Simulation summary

Nb2STeSe2, 2D form by optB86b-vdW (remark: doubtful: it includes the strain energy of another functional's geometry) -> mixing energy relative to isostructural Nb2SSe3 and Nb2STe3 sheets -3.747 meV/atom